Computed values

Task: estimate the r²SCAN ΔSCF on r²SCAN+rVV10 geometries result for a C atom (bonded to H, O and 2 C) of intact adsorbed iPrOH on hydroxyl-covered monoclinic HfO₂(001) with a bridging OH density of 7.6 × 10¹⁴ cm⁻² (coverage 0.95 per nm²) (remark: its lab check passed, but had no case like this).
Answer: C 1s BE (vs. E_vac of the adsorbate-free surface, one-point calibration to experiment) 292.09 eV

Q: What does r2SCAN give for Be_C in 4H-SiC (4H polytype, charge -1, C1 but nearly C3v symmetry)?
A: The average distance between the defect Be atom and 4 neighboring Si atoms is 1.989 Å and the total spin magnetic moment is 1 μ_B.

Q: What does r²SCAN+rVV10//rev-vdW-DF2 give for cyclo[CH2CH2CH2CHCH] adsorbed on Al/Ru-terminated RuAl(110) (remark: the same calculation in rev-vdW-DF2 missed its lab check; the slab's lower magnetic state isn't used)?
A: The surface binding energy of the adsorbate, E_b (negative if bound) is -1.57 eV and the reaction energy of formation from gaseous CH₄ and gaseous H₂ is 3.85 eV.

Q: What does DD-PBE0 on HSE06 geometries give for Cd_Sn in cassiterite (SnO₂) (charge +1, spin 3/2, about C1 symmetry, nucleus: O with 2 Sn at 2.12 to 2.13 Å and 1 Cd at 2.31 Å, with the most spin, mean of 2 alike)?
A: The isotropic ¹⁷O hyperfine constant A_iso is -15.5 MHz, the ¹⁷O anisotropic HFCC A_aniso (A∥ = A_iso + 2A_aniso) is -42.7 MHz, the ¹⁷O NQCC is -13.6 MHz and the local spin population from Voronoi analysis is 0.866 electrons.

Task: estimate the r²SCAN on r²SCAN+rVV10 geometries result for a surface O atom (bonded to H and 2 Al, and to Hf of the adsorbate; donating an H bond to O; 1.4 Å below the adsorbate-free surface's top heavy atom) beside intact adsorbed Hf(OEt)4 on a-Al₂O₃ with OH coverage of 7.2 nm⁻² (coverage 0.45 per nm²) (remark: one small patch, and a learned potential made the glass; the surface is metastable, as it has a lower form; a bond of the surface opens).
Answer: Bader atomic charge q(O) in the electronic ground state -1.52 e and atoms-in-molecules (AIM) charge on O with the core vacancy present and its charge counted -0.92 e

Task: estimate the HSE06 on r²SCAN geometries result for an O atom (neighbours Zn at 1.89 Å (which has 4 O), Zn at 1.96 Å (4 O), Zn at 2.07 Å (5 O), In at 2.24 Å (6 O); 3.65 Å from the defect) at an O vacancy holding one H (charge -1; as H on metal; the missing O was bonded to 2 In and 2 Zn; nearest metals Zn at 1.8 Å, In at 2.3 Å, In at 2.4 Å, Zn at 2.7 Å and Zn at 3.6 Å) in amorphous indium zinc oxide with an atomic In:Zn ratio of 1:5 (remark: such values missed their lab check; a learned potential made the glass; it may ionize in a larger cell; metals trap two of the electrons, and in HSE06 such forms are almost never as stable as charge +1).
Answer: ¹⁷O C_Q -2.85 MHz and electric field gradient asymmetry parameter 0.48

Task: estimate the rev-vdW-DF2 result for the reaction Zr(cyclo[CCHCHCHCH])CpCl2* → ZrCpCl2* + cyclo[CCHCHCHCH]* on Si-terminated ZrSi2(021) (axes c < a < b) (remark: the saddle has no imaginary mode on a rigid slab; the barrier may be too low, as DFT didn't follow the whole path; DFT didn't follow the whole path).
Answer: TS Zr···C distance (bond cleavage) 3.71 Å, net QTAIM charge on the adsorbate in the transition state -1.15 e and ZPE correction to E_a,fwd -0.08 eV

Q: What does RPBE on r²SCAN+rVV10 geometries give for a tetragonal PbTiO₃(001) thin film (space group P4mm) with platinum (001) top and bottom electrodes shorted together (17 cation planes thick, ending in PbO, fcc Pt strained to fit the film, abrupt single-domain model, with Ba in place of all the outermost cations at its top interface) (remark: not checked against measurements)?
A: The energy asymmetry between the polar states, E(P_up) − E(P_down) is 0.73 J m⁻².

Task: estimate the HSE06 result for interstitial B in BiSbTe3 [P2/m] (an ordered alloy).
Answer: nearest-neighbor B-Sb distance (charge state +3) 2.25 Å and nearest-neighbor B-Te distance (charge state +1) 2.28 Å

Q: What does HSE06 ΔSCF on r²SCAN+rVV10 geometries give for a Ru atom (bonded to 4 O) of intact adsorbed RuO4 on Si₀.₅Ge₀.₅(100)-(2×1) with the dangling bond of every dimer atom saturated by one Cl (coverage 0.82 per nm²) (remark: not checked against measurements; one random arrangement of the alloy; at best metastable, as a reacted form is lower; a bond of the surface opens; less sure, as electrons probably drifted into a level that the hole pulls down; less sure for a transition metal in a compound)?
A: The Ru 3d5/2 CLS relative to Ru coordinated to 4 O in an isolated RuO₄ molecule is -5.90 eV.

Q: What does PW6B95-D3(BJ)//ωB97X-D3(BJ) give for gaseous Ru(CH3CH2O)F4?
A: The doublet-minus-quartet energy is 36.0 kJ/mol.

Task: estimate the HSE06-D3(BJ)//r²SCAN+rVV10 result for the etch step (*NH)2(*O)Si(OH) + HCl(g) → (*NH)2SiCl(OH) + *OH (HCl breaking the Si-O back bond) on amorphous Si₂N₂O with 1.7 × 10¹⁴ NH₂/cm², 3.4 × 10¹⁴ OH/cm² and 3.4 × 10¹⁴ NH/cm² (at the Si that starts bonded to O at 1.62, O at 1.66, N at 1.70 and N at 1.73 Å, whose 1.66 Å bond breaks, 1.18 nm² cell) (remark: r2SCAN+rVV10 missed its lab check on barriers; a higher saddle may lie on the way; its edge-sharing tetrahedra may be unusually reactive; one patch of a glass that a learned potential made; one site of one small amorphous model; the saddle covers only a later part of the step; the saddle covers only part of the step; the surface is metastable, as it has a lower form).
Answer: backward activation energy E_a,b 1.03 eV

Q: What does binary-encounter-Bethe (BEB) theory on G0W0 levels//ωB97X-D3(BJ) give for gaseous GaH(NH2) (name: amidohydridogallium) (remark: this method missed its lab check)?
A: The σ_max (total electron-impact ionization) is 6.71 Å².

Q: What does r2SCAN give for Pt impurity in V₂N [P3̄1m] (rich limits set by the pure elements or spontaneous vacancies, ignoring other compounds) (remark: not checked against measurements)?
A: The activation energy for interstitial diffusion at equilibrium under V-rich conditions, referenced to the most stable site is 4.26 eV and the activation energy for interstitial diffusion at equilibrium under N-rich conditions, referenced to the most stable site is 5.82 eV.

Task: estimate the ωB97X-D3(BJ) result for gaseous La(NH2)(NMe2)2⁻ (doublet, anion of: amidobis(dimethylamido)lanthanum).
Answer: Hirshfeld charge on La 0.20 e, Hirshfeld charge on the NH2 ligand -0.38 e, Hirshfeld group charge per coordinated dimethylamide -0.41 e, unpaired spin population on lanthanum from Hirshfeld analysis 0.90, Hirshfeld spin population on the NH2 ligand 0.02 and Hirshfeld spin population on each NMe2 ligand 0.04

Task: estimate the ωB97M-V/SMD//B3LYP-D4 result for the second transition state in the aqueous cleavage of the Si-H bond of Si(OSiH3)2(SiH3)-H (a cluster model of silicon's native oxide) by HF2⁻ with NH4⁺ (3 further explicit waters, etchant at 1 mol/L, its parts already together, associative path; at this point: Si-H breaks and H transfer).
Answer: Si–H(leaving group) Wiberg bond index 0.30, IAO net charge q(Si) of the central atom 1.43 e and IAO atomic charge on the departing H atom -0.31 e

Task: estimate the optB86b-vdW on r²SCAN geometries result for Ga migration by the vacancy mechanism in Mo3Al [Pm-3n] (starting from Ga on Mo's site and a vacancy of Mo, whose lowest pair has Ga moved to Al's site) (remark: the same calculation in r2SCAN missed its lab check; an upper bound).
Answer: E_a for diffusion at constant c_v 2.13 eV

Task: estimate the binary-encounter-Bethe (BEB) theory on G0W0 levels//ωB97X-D3(BJ) result for gaseous BH(NH2)2 (name: diaminoborane) (remark: this method missed its lab check).
Answer: σ_max (total electron-impact ionization) 7.86 Å²

Task: estimate the PBE0-D3(BJ)//ωB97X-D3(BJ) result for the gas-phase dissociation PdCl2(cod) → PdCl(cod) + Cl (cod: 1,5-cyclooctadiene) (remark: not checked against measurements).
Answer: BDE(0 K) 2.92 eV

Task: estimate the PBEsol on r²SCAN geometries result for an extra lanthanum atom in a borosilicate glass with four B to 15 Si atoms (charge +3, Fermi level at mid-gap, mean over cells' lowest sites) (remark: not checked against measurements; the glass is a bond-switching model).
Answer: dissolution energy relative to bulk La 0.93 eV and insertion energy relative to an isolated La atom -3.81 eV

Task: estimate the PW6B95-D3(BJ)//ωB97X-D3(BJ) result for the gas-phase protolysis AlH(CH3)2 + CH3CH(CH3)OH → Al(CH3CH(CH3)O)(CH3)2 + H2.
Answer: H(products) − H(reactants) at 298 K -133.4 kJ/mol

Task: estimate the HSE06 result for Bi_S in ordered GeSe₀.₇₅S₀.₂₅ [P1̄] (an ordered alloy) (remark: this charge state isn't settled).
Answer: nearest-neighbor Bi-Ge distance (charge state +2) 2.79 Å and Bi displacement from the ideal lattice site, charge state +2 0.47 Å

Q: What does PW6B95-D3(BJ)//ωB97X-D3(BJ) give for the gas-phase ligand exchange TaCp(CO)4 + Al(CH3)3 → Ta(CH3)(CO)4 + Al(CH3)2Cp (remark: not checked against measurements)?
A: The H(products) − H(reactants) at 298 K is 224.4 kJ/mol.

Task: estimate the r2SCAN result for an O atom (bonded to 2 Ga and 1 Zn; 1.81 Å from the defect) at an O vacancy (charge +2; the missing O was bonded to 1 Ga and 2 Zn; nearest metals Ga at 1.9 Å, Zn at 2.6 Å, Zn at 3.0 Å, Ga at 3.0 Å and Zn at 3.6 Å) in amorphous gallium zinc oxide with an atomic Ga:Zn ratio of 1:2 (remark: not checked against measurements; a learned potential made the glass; without the cell's charged background, about 0.2 eV higher per unit of positive charge; with the core hole its sign may differ).
Answer: initial-state O 1s core-level binding energy shift relative to the O average in the defect-free film 0.02 eV and initial-state contribution to the O 1s binding energy shift, referenced to the same atom with no defect present 0.01 eV